Simulation summary

| crystal | case | method | remark | result |
|---|---|---|---|---|
| single water molecule introduced into a-In2O3 (remaining whole or reacting to form two -OH groups) | Fermi level at the conduction band minimum, against water vapour | r2SCAN | a learned potential made the glass; not checked against measurements, and a related check on crystals missed; without dispersion | standard deviation over sites beside voids of the formation energy (charge 0, as two hydroxyls) 0.27 eV; standard deviation over sites beside voids of the formation energy (charge 0, as a whole molecule) 0.27 eV |
| interstitial H2 molecule in a-InGaZnO of composition In:Ga:Zn = 4:2:3 | electron chemical potential at the CBM, H2 gas reservoir | HSE06 | a learned potential made the glass; not checked against measurements | standard deviation over sites beside voids of the formation energy (charge 0, where H2 stays whole) 0.08 eV |
| one extra H2O molecule (intact or dissociated into two OH groups) in amorphous In-Ga-Zn-O (In:Ga:Zn = 5:1:6) | Fermi level at the conduction band minimum, against water vapour | HSE06 | a learned potential made the glass; not checked against measurements, and a related check on crystals missed; without dispersion | standard deviation over sites beside voids of the formation energy (charge 0, as two hydroxyls) 0.34 eV; standard deviation over sites beside voids of the formation energy (charge 0, as a whole molecule) 0.36 eV |
| one added water molecule (whole or as two hydroxyls) in amorphous In-Zn oxide (In:Zn = 1:2) | Fermi level at the conduction band minimum, against water vapour | HSE06 (relaxed in HSE06) | a learned potential made the glass; not checked against measurements, and a related check on crystals missed; without dispersion | standard deviation over sites beside voids of the formation energy (charge 0, as two hydroxyls) 0.35 eV; standard deviation over sites beside voids of the formation energy (charge 0, as a whole molecule) 0.28 eV |
| interstitial N2 molecule in a-InGaZnO of composition In:Ga:Zn = 1:3:2 | electron chemical potential at the CBM, N2 gas reservoir | DD-PBE0 | a learned potential made the glass; not checked against measurements; without dispersion | standard deviation over sites beside voids of the formation energy (charge 0) 0.32 eV |
| interstitial N2 molecule in a-InGaZnO of composition In:Ga:Zn = 5:1:3 | electron chemical potential at the CBM, N2 gas reservoir | HSE06 | a learned potential made the glass; not checked against measurements; without dispersion | standard deviation over sites beside voids of the formation energy (charge 0) 0.56 eV |
| single H2 molecule in an interstitial position in amorphous InGaZnO4 | electron chemical potential at the CBM, H2 gas reservoir | HSE06 | a learned potential made the glass; not checked against measurements | standard deviation over sites beside voids of the formation energy (charge 0, where H2 stays whole) 0.09 eV |
| one extra H2O molecule (intact or dissociated into two OH groups) in amorphous In-Ga-Zn-O (In:Ga:Zn = 1:2:1) | Fermi level at the conduction band minimum, against water vapour | HISS | a learned potential made the glass; not checked against measurements, and a related check on crystals missed; without dispersion | standard deviation over sites beside voids of the formation energy (charge 0, as two hydroxyls) 0.37 eV; standard deviation over sites beside voids of the formation energy (charge 0, as a whole molecule) 0.20 eV |
| molecular H2 at an interstitial site in a-In-Zn-O (In:Zn atomic ratio 5:1) | electron chemical potential at the CBM, H2 gas reservoir | HSE06 (relaxed in HSE06) | a learned potential made the glass; not checked against measurements | standard deviation over sites beside voids of the formation energy (charge 0, where H2 stays whole) 0.13 eV |
| interstitial O2 molecule in a-InGaZnO of composition In:Ga:Zn = 3:2:1 | electron chemical potential at the CBM, O2 gas reservoir | r2SCAN | a learned potential made the glass; not checked against measurements, and a related check on crystals missed; without dispersion | standard deviation over sites beside voids of the formation energy (charge 0) 0.33 eV; standard deviation over sites beside voids of the formation energy (charge -1) 0.22 eV; standard deviation over sites beside voids of the formation energy (charge -2) 0.24 eV |
| molecular H2 at an interstitial site in a-In-Zn-O (In:Zn atomic ratio 1:3) | electron chemical potential at the CBM, H2 gas reservoir | DD-PBE0 | a learned potential made the glass; not checked against measurements | standard deviation over sites beside voids of the formation energy (charge 0, where H2 stays whole) 0.24 eV |
| single H2 molecule in an interstitial position in amorphous Ga2O3 | electron chemical potential at the CBM, H2 gas reservoir | HSE06 | a learned potential made the glass; not checked against measurements | standard deviation over sites beside voids of the formation energy (charge 0, where H2 stays whole) 0.15 eV |
| an interstitial N2 molecule in amorphous In-Ga-Zn oxide (In:Ga:Zn = 2:1:1) | Fermi level at the conduction band minimum, against N2 gas | r2SCAN | a learned potential made the glass; not checked against measurements; without dispersion | standard deviation over sites beside voids of the formation energy (charge 0) 0.65 eV |
| interstitial N2 molecule in a-InGaZnO of composition In:Ga:Zn = 10:1:1 | electron chemical potential at the CBM, N2 gas reservoir | HISS | a learned potential made the glass; not checked against measurements; without dispersion | standard deviation over sites beside voids of the formation energy (charge 0) 0.47 eV |
| molecular O2 at an interstitial site in a-In-Ga-O (In:Ga atomic ratio 1:1) | electron chemical potential at the CBM, O2 gas reservoir | HSE06 (relaxed in HSE06) | a learned potential made the glass; not checked against measurements, and a related check on crystals missed; without dispersion | standard deviation over sites beside voids of the formation energy (charge 0) 0.41 eV; standard deviation over sites beside voids of the formation energy (charge -1) 0.27 eV; standard deviation over sites beside voids of the formation energy (charge -2) 0.54 eV |
| interstitial H2 molecule in a-InGaZnO of composition In:Ga:Zn = 1:3:6 | electron chemical potential at the CBM, H2 gas reservoir | DD-PBE0 | a learned potential made the glass; not checked against measurements | standard deviation over sites beside voids of the formation energy (charge 0, where H2 stays whole) 0.11 eV |